Calculated properties

Crystal & Space group & Case & Functional & Remark & Result \\
\hline
the reaction Ru(acac)3* → Ru(acac)2* + acac* on Ru(0001) precovered with 7.5 H per nm² & - & 1.59 nm² cell, acac: acetylacetonate & r²SCAN+rVV10//rev-vdW-DF2 & the same calculation in rev-vdW-DF2 missed its lab check on clean surfaces' barriers; DFT didn't follow the whole path; the clean surface's value is doubtful & ΔΔE_TS (covered − clean, each vs. gas phase) 0.40 eV \\
dissociative electron attachment to gas-phase VO$_2$Br yielding VOBr⁻ + O & - & - & ωB97M-V//ωB97X-D3(BJ) & not checked against measurements; unsure, as CCSD(T) disagrees & thermochemical threshold E$_{th}$(0 K) 3.16 eV \\
gas-phase dissociative electron attachment e⁻ + AlMe(NMe2)2 → Al(NMe2)2⁻ + CH3 & - & - & B2GP-PLYP-D3(BJ)//ωB97X-D3(BJ) & not checked against measurements & thermochemical threshold E$_{th}$(0 K) 2.46 eV \\
clean Si(001)-2×1 & - & band of the Si-H stretch of SiH bonded to three Si (one mode per cell) at the reacting site after the step PH3(g) → PH2* + H* (at the two atoms of one dimer (bare Si and bare Si)), 2.4 nm² cell & r²SCAN+rVV10 & the product may have lower forms & harm. freq. 2164 cm-1; anharmonic wavenumber ν̃_anh (Morse approximation) 2084 cm-1; harmonic vibrational frequency upon H-to-D isotopic substitution 1557 cm-1 \\
Ge-substituted Pca2₁ Hf$_{0.5}$Zr$_{0.5}$O$_2$, 6.25% of cation sites & - & (111) epitaxial film, +1% biaxial strain, alloy modeled by one Hf$_{15}$Zr$_{15}$Ge$_2$O$_{64}$ SQS & r²SCAN+rVV10 & not checked against measurements & lattice parameter a 5.309 Å; b 5.029 Å; lattice constant c 5.059 Å \\
hexagonal La2O3 & P-3m1 & Ni on La's site, in its lowest form at each charge & r²SCAN & the supercell may bias an open shell's anisotropy; not checked against measurements & dE_f/dε_∥ ((001) biaxial strain, tension positive, charge state -2, E$_F$ = E$_{VBM}$) -156 meV/%; strain sensitivity of the defect formation energy under [100] uniaxial tensile stress, signed minimum over orientations (q = -2, Fermi level at VBM) -42 meV/%; maximum strain derivative of the defect formation energy over orientations, uniaxial tension along [100], charge state -2, Fermi level at the VBM -20 meV/% \\
aqueous-phase scission of the gallium–nitrogen bond in Ga(OH)$_2$(H$_2$O)-NHGa(OH)$_2$(H$_2$O) (a molecular model for GaN) by the Cl⁻ ion & - & extra explicit waters: 3, etchant: 1 M, mechanism: direct (no adduct), path: alternative to the lowest found & ωB97M-V/SMD//B3LYP-D4 & this method missed its lab check; the metal has fewer neighbors than in many solids, so may react far more easily than its film; the metal may hold too few waters; ωB97M-V's barriers on metals are below measured ones; forms with a further bridge, which can be much lower, were left out & maximum Gibbs energy rise from the reactants or any minimum to a later transition state at 25 °C 54.0 kJ/mol \\
interstitial Al in amorphous Ru$_{46}$W$_{28}$N$_{26}$ & - & largest interstitial voids as initial sites, relaxed, arithmetic mean over sites & r²SCAN & a learned potential made the glass & net Bader charge on Al at the saddle point of the lowest-barrier jump 2.20 e; Bader volume of Al at the saddle point of the lowest-barrier hop 5.0 Å³; local magnetic moment of Al at the transition state of the lowest-barrier jump 0.0 μB; d$_{NN}$(Al) at the saddle point of the lowest-barrier hop 1.89 Å \\
InHF$_2$ → InF$_2$ + H (gas phase) & - & - & r²SCAN-D4//ωB97X-D3(BJ) & not checked against measurements & bond dissociation energy (BDE) at 0 K 2.78 eV \\
gas-phase dissociative electron attachment e⁻ + VO(OMe)2 → V(OMe)2⁻ + O & - & - & B2GP-PLYP-D3(BJ)//ωB97X-D3(BJ) & not checked against measurements; spin-contaminated & thermochemical threshold E$_{th}$(0 K) 6.19 eV \\
HfO$_2$ with an amorphous structure & - & reaction Hf-O + HBr → Hf-Br + H-O of one molecule with one Hf-O bond, at one 2.17 Å bond picked for a low transition state, with the attacked Hf bonded to 7 O, and the leaving O to 4 Hf at angles of 101°, 106° and 130° to the bond, in the product & r²SCAN+rVV10 & a learned potential made the glass; other bonds change too; the molecule splits at another bond first; the attacked bond doesn't fully break & Bader charge on Hf at the site of attack 2.64 e; Bader charge of the leaving oxygen -1.34 e; Bader charge on the Br atom of the molecule -0.65 e; partial charge (Bader) on the transferred H 0.63 e \\
glassy Ga$_2$O$_3$ & - & Ga atom (neighbours O at 1.81, 1.87, 1.90, 1.97 and 2.21 Å; nearest metal Ga at 2.81 Å; 4.44 Å from the defect) at an O vacancy (charge +1; the missing O was bonded to 3 Ga; nearest metals Ga at 1.7 Å, Ga at 2.3 Å, Ga at 3.1 Å, Ga at 3.3 Å and Ga at 3.6 Å) & r²SCAN & a learned potential made the glass; this form is never the stable one in HSE06 & site-projected s spin magnetisation (PAW sphere) 0.003 electrons; p contribution to the atom's net spin in its projector augmented-wave (PAW) sphere -0.001 electrons; n$_d$↑ − n$_d$↓ in the atom's PAW sphere 0.002 electrons \\
Zn–Br bond scission of ZnBr* to Zn* + Br* over Mo(110) & - & - & optB88-vdW//rev-vdW-DF2 & this method puts whole depositions too far uphill & surface reaction energy ΔE, each adsorbate in its own cell -0.58 eV \\
peroxo species hosting self-trapped holes (charge state +2) in amorphous In-Ga-Zn-O (cation composition 1:1:2) & - & within a few Å of a VBM O site, initial bond lengths: O–Zn 1.82 and 1.91 Å, O–In 2.14 Å & DD-PBE0 & a learned potential made the glass; not checked against measurements, and a related check on crystals missed; a single hole may be bound too weakly; one site in one model; its electronic state is unsure & effective correlation energy U -1.29 eV \\
wurtzite AlN with 33.3% La on the cation sublattice & - & (0001) epitaxial film, -2% biaxial strain, alloy modeled by one Al$_{32}$La$_{16}$N$_{48}$ SQS & r²SCAN+rVV10 & - & average Bader charge of Al 2.47 e; average Bader charge of La 1.78 e; average Bader charge of N -2.24 e \\
reaction 2 Ru(C6H6)(chd)(g) + 9 SiH2Cl2(g) → Ru2Si3(s) + 4 C6H6(g) + 6 SiHCl3(g) + 8 H2(g) & - & chd: 1,3-cyclohexadiene & ωB97M(2) with measured sublimation enthalpies and rev-vdW-DF2's formation energy of the solid & the same calculation in ωB97M-V missed its lab check & change in enthalpy on reaction, ΔH, at 298 K -4.76 eV \\